compound, symmetry, system, method, remark, result
La₅P₃Te, "C2/m, monoclinic", -, HSE, -, mass per unit volume 5.57 g/cm³; formation energy with respect to competing phases 27 meV per atom
Fr₃KPt₂BiSb₃, "P2₁/m, monoclinic", -, r2SCAN+rVV10, -, G-modulus 8 GPa; Young's modulus E 22 GPa
iron vanadium selenide (Fe₄VSe₅), "P2₁/c, monoclinic", -, r2SCAN+rVV10, the magnetic order is undecided, largest atom-resolved magnetic moment 3.10 Bohr magnetons; magnetic polarization J 0.00 T; absolute value of the spin polarization at EF 0.00 %; E(lowest non-FM order) − E(FM) -231 meV per magnetic atom
orthorhombic lead chromate (210), -, spin-unpolarized, r2SCAN+rVV10, may be polar, surface formation energy 1.0 J/m^2